DFT results

Compound; Case; Method; avg. NN distance rNN [Å]; Vertical height h between the lowest and highest atoms [Å]; Nearest-neighbour distance from a substitution site to the rest of the slab [Å]
intermetallic Sr3MgIn2; (110) slab, ~9 Å thick, outermost In replaced by Sn; DFT-PBEsol; 3.417; 5.855; 3.362